First-principles data

transition-state theory on r2SCAN+rVV10 predicts that bis(cyclopentadienyl)ruthenium adsorbed on tungsten (110) surface with an ordered (2×1) oxygen adlayer in three-fold hollows at half-monolayer coverage (1.13 nm² cell) (remark: not checked against measurements) has an Arrhenius E_a for molecular desorption at 250 °C of 0.68 eV, a log10 A (s⁻¹), molecular desorption, 250 °C of 16.1, a log10[k_des,mol (s⁻¹)] at 150 °C of 7.9, a log10[k_des,mol (s⁻¹)] at 250 °C of 9.5, a log10[k_des,mol (s⁻¹)] at 350 °C of 10.5 and a log10[k_des,mol (s⁻¹)] at 450 °C of 11.3.